{"compound": "Hf-Ti-Ag compound HfTiAg2", "space_group": "No. 99", "method": "r2SCAN", "states at the Fermi level [per eV per atom]": 0.59}
{"compound": "Y-Sc-Pt compound YSc3Pt2", "space_group": "No. 26", "method": "r2SCAN", "shear modulus [GPa]": 27.2, "Young's modulus [GPa]": 74.3, "Poisson ratio": 0.37, "density [g/cm³]": 7.92, "hydrostatic bulk modulus [GPa]": 92.9, "universal anisotropy index": 0.27}
{"compound": "K2TcBr4Cl2", "space_group": "No. 12", "method": "r2SCAN+rVV10 shifted to the HSE06 gap", "refractive index at 589 nm (at 48° from a)": 2.06, "refractive index at 589 nm (at 16° from c)": 2.19, "refractive index at 589 nm (at 12° from b)": 2.21}
{"compound": "Zr-Pd-Zn-In compound ZrPdZnIn", "space_group": "No. 216", "method": "r2SCAN", "permittivity at 633 nm (ε1)": 1.5, "permittivity at 633 nm (ε2)": 15}
{"compound": "Cu-Au-In compound Cu5Au6In", "space_group": "No. 10", "method": "r2SCAN", "mean interband ε2 from 800 to 2500 nm": 20}
{"compound": "rubidium plutonium niobium oxide (RbPuNbO6)", "space_group": "No. 5", "method": "r2SCAN shifted to the HSE06 gap", "refractive index at long wavelengths": 1.84, "electronic permittivity": 3.38, "refractive index at 589 nm": 1.88, "birefringence at long wavelengths": 0.222, "birefringence at 589 nm": 0.237, "Abbe number": 25}
{"compound": "Cs2HgO2", "space_group": "I4/mmm", "method": "r2SCAN+rVV10", "nearest neighbours (Hg–O) [Å]": 1.96, "nearest neighbours (Cs–O) [Å]": 2.90}
{"compound": "Cu2RhSeS2", "space_group": "No. 12", "method": "r2SCAN", "states at the Fermi level [per eV per atom]": 0.59}
{"compound": "strontium magnesium tetrafluoride", "space_group": "No. 63", "method": "r2SCAN shifted to the HSE06 gap", "refractive index at 589 nm (along a)": 1.44, "refractive index at 589 nm (along b)": 1.43, "refractive index at 589 nm (along c)": 1.44}
{"compound": "Au2Sb", "space_group": "Cmcm", "method": "r2SCAN", "shear modulus [GPa]": 16.8, "Young's modulus [GPa]": 47.9, "Poisson ratio": 0.42, "density [g/cm³]": 13.7, "hydrostatic bulk modulus [GPa]": 102, "universal anisotropy index": 3.2}
{"compound": "Ca-Y-Au compound CaYAu3", "space_group": "No. 63", "method": "r2SCAN", "nearest neighbours (Au–Au) [Å]": 2.69, "nearest neighbours (Ca–Au) [Å]": 2.96, "nearest neighbours (Y–Au) [Å]": 3.13}
{"compound": "strontium europium silver antimonide (SrEuAg2Sb2)", "space_group": "No. 164", "method": "r2SCAN+rVV10", "states at the Fermi level per eV per atom of its element (Sr 4d)": 0.060, "states at the Fermi level per eV per atom of its element (Eu 5d)": 0.17, "states at the Fermi level per eV per atom of its element (Eu 4f)": 0.16, "states at the Fermi level per eV per atom of its element (Ag 4d)": 0.012, "states at the Fermi level per eV per atom of its element (Sb 5s)": 0.004, "states at the Fermi level per eV per atom of its element (Sb 5p)": 0.044}
{"compound": "K-Sn compound KSn", "space_group": "No. 142", "method": "r2SCAN", "formation energy [eV/atom]": -0.4}
{"compound": "yttrium bismuth oxide (Y3BiO6)", "space_group": "No. 36", "method": "r2SCAN", "gap slope with pressure [meV/GPa]": -29.8, "calculated gap slope with log volume [eV]": 3.78, "calculated least direct gap slope with log volume [eV]": 3.78, "hydrostatic bulk modulus [GPa]": 127}
{"compound": "zirconium niobium carbide (Zr4NbC4)", "space_group": "No. 87", "method": "r2SCAN", "permittivity at 633 nm (ε1)": 3.3, "permittivity at 633 nm (ε2)": 16}
{"compound": "C26H26F6N8O6Si", "space_group": "No. 2", "method": "r2SCAN+rVV10 shifted to the HSE06 gap", "calculated onset above band gap [eV]": 0.12, "onset of direct absorption at 10 per μm [eV]": 3.19, "direct absorption at 589 nm [per μm]": 0.00, "efficiency of an ideal solar cell 0.5 μm thick by direct absorption [%]": 4.0}
{"compound": "Ca-Zn-In compound Ca3Zn8In", "space_group": "No. 160", "method": "r2SCAN", "reflectance (450 nm) [%]": 80, "reflectance (550 nm) [%]": 80, "reflectance (633 nm) [%]": 78, "reflectance (650 nm) [%]": 77}
{"compound": "Ta4VW5", "space_group": "P4/mmm", "method": "r2SCAN", "absorption of a small sphere in water (400 to 700 nm) [μm²/μm³]": 13, "absorption of a small sphere in water (700 to 1350 nm) [μm²/μm³]": 4.8}
{"compound": "Li6CoFe(CO3)2(PO4)2", "space_group": "No. 6", "method": "r2SCAN+U", "volume [Å³/atom]": 10}
{"compound": "C6H8N2O4S", "space_group": "No. 11", "method": "r2SCAN+rVV10", "electron mass (along a) [m_e]": 1.9, "electron mass (along b) [m_e]": 4.3}
{"compound": "Fr2PoCl6", "space_group": "No. 225", "method": "r2SCAN+rVV10", "electrons per atom (filled shells, Po 6p)": 2.5, "electrons per atom (filled shells, Cl 3p)": 5.5, "band centre from the valence band top (filled shells, Cl 3p) [eV]": -1.42}
{"compound": "Sc4ZnC2Sb", "space_group": "No. 187", "method": "r2SCAN", "states at the Fermi level [per eV per atom]": 0.37}
{"compound": "CuSnOS", "space_group": "No. 129", "method": "r2SCAN+rVV10", "magnetic moment [μB/atom]": 0.0}
{"compound": "SnP2H8Br6", "space_group": "No. 225", "method": "r2SCAN+rVV10", "volume [Å³/atom]": 19}
{"compound": "VPd9Au2", "space_group": "P4/mmm", "method": "r2SCAN", "nearest neighbours (Pd–Pd) [Å]": 2.70, "nearest neighbours (V–Pd) [Å]": 2.70, "nearest neighbours (Pd–Au) [Å]": 2.78}
{"compound": "Fe-Ru-Rh compound FeRuRh2", "space_group": "No. 123", "method": "r2SCAN", "permittivity at 633 nm (ε1)": -26, "permittivity at 633 nm (ε2)": 45}
{"compound": "potassium radium uranium oxide (K2RaU2O7)", "space_group": "No. 139", "method": "r2SCAN+U", "electron density of states mass [m_e]": 9.6, "effective density of conduction states at 300 K [per cm³]": 7.4e+20, "distance to the next conduction band of its spin [eV]": 0.00, "hole density of states mass [m_e]": 38, "effective density of valence states at 300 K [per cm³]": 5.8e+21, "distance to the next valence band of its spin [eV]": 0.00}
{"compound": "RbTl2ClF2", "space_group": "No. 11", "method": "r2SCAN+rVV10", "volume [Å³/atom]": 26}
{"compound": "CaCuIn5", "space_group": "P4/mmm", "method": "r2SCAN", "width of hyperbolic range [eV]": 0.00, "mean interband ε2 from 800 to 2500 nm": 45}
{"compound": "Mg-Rh-Ga compound Mg3Rh2Ga9", "space_group": "No. 71", "method": "r2SCAN", "resistivity times mean free path along worst axis [×10⁻¹⁶ Ω m²]": 28.4}
{"compound": "tribarium diantimonide", "space_group": "No. 164", "method": "HSE06", "calculated least direct gap [eV]": 1.06, "calculated band gap with spin-orbit coupling [eV]": 0.61, "calculated least direct gap with spin-orbit coupling [eV]": 1.01}
{"compound": "C24H28N4O4", "space_group": "No. 2", "method": "r2SCAN", "r2SCAN gap without the coupling [eV]": 2.82}